Be substituting for Zn in LiNbO3-type ZnSnO3 (R3c) (1 in 8) was studied in DFT-PBEsol, where its ΔE_sub equals -1.62 eV.
Within DFT (r2SCAN), LaY5Sb6 (C2/m) is found to have a separation of the closest pair of atoms of 3.076 Å.